Within r²SCAN, trigonal O2Si (P3121) (α-quartz structure, in hydrostatic tension) (remark: the structure may change to another form before the highest stress) is found to have a distance between the Si-O neighbours that the load stretches most (at 4% mean linear strain) of 1.622 Å, a distance between the Si-O neighbours that the load stretches most (at 4.2% mean linear strain) of 1.625 Å, a distance between the Si-O neighbours that the load stretches most (at 4.5% mean linear strain) of 1.628 Å, a distance between the Si-O neighbours that the load stretches most (at 5% mean linear strain) of 1.634 Å, a distance between the Si-O neighbours that the load stretches most (at 6% mean linear strain) of 1.646 Å and a distance between the Si-O neighbours that the load stretches most (at 8% mean linear strain) of 1.671 Å.